According to optB88-vdW, Ag2TeI4 (No. 87) has a formation enthalpy of -0.44 eV per atom.